orthorhombic Sc₂Ir₃Al₉ (Cmcm), (110) face by r²SCAN → specific surface energy 1.73 J m⁻²
orthorhombic Tm₃Pt₂Ga₉ (Immm), (100) face by r²SCAN → specific surface energy 1.28 J m⁻²